Calculated properties

La₂Sc₈AlInN₁₂ (space group C2/m) was studied in DFT-PBEsol (remark: doubtful: the cell and its end members may not have kept one structure), where its energy of mixing ΔE_mix (reference states: LaSc₄InN₆ and LaSc₄AlN₆, both in space group C2/m) equals 2.446 meV atom⁻¹.